* SbTe₂Se₆ [C2/m]: vdW-DF-cx monolayer ionization potential 5.40 eV, work function difference ΔΦ between the two faces of a free-standing layer 0.00 eV, computed ΔEg (free-standing 1L − bulk) 0.00 eV, net magnetic moment per unit area of a freestanding monolayer 0 μB per nm², E_exf per unit area 25.4 meV/Å²
* high-pressure monoclinic niobium trisulphide: r²SCAN+rVV10 monolayer ionization potential 5.11 eV, work function difference ΔΦ between the two faces of a free-standing layer 0.00 eV, computed ΔEg (free-standing 1L − bulk) 0.00 eV, net magnetic moment per unit area of a freestanding monolayer 0 μB per nm², E_exf per unit area 23.8 meV/Å²